Simulation summary

At the r2SCAN+rVV10 level, NaAg₂IrBr₈ (P-1) shows a main component Vzz of the EFG tensor at Ir of -10.4 ×10²¹ V/m², an Ir quadrupolar asymmetry parameter ηQ of 0.31, an Ir NQCC (absolute value) of 205 MHz and a highest pure quadrupole resonance frequency of iridium of 104 MHz.